First-principles data

Task: estimate the r2SCANh result for CuGaCl₄ (I-4, #82).
Answer: theoretical band gap 3.42 eV

Task: estimate the PET-OMAD-S (machine-learned potential) result for Ag5FCl4 (I4/mmm) (+2.4% biaxial strain in the (001) plane).
Answer: energy relative to the unstrained cell 3.649 meV/atom and mean in-plane stress, positive in tension 1.105 GPa

Q: What does DFT-r2SCAN give for Ag₃NbO₄ (I-42m, #121)?
A: The volume is 16.3 Å³ per atom.

Task: estimate the DFT-PBEsol result for chalcopyrite CuAlSe₂ (uniaxially strained by +1% along [001]).
Answer: electron effective mass 0.11 electron masses